Simulation summary

When the (011̄5) GaAlSb₂ surface [R3m] is calculated with r2SCAN+rVV10 (remark: may be polar), the specific surface energy is 0.90 J m-2.
We ran r²SCAN on the (013) Mn₄RuAl₅ surface [Pmmm] and found that its specific surface energy is 1.81 J m-2.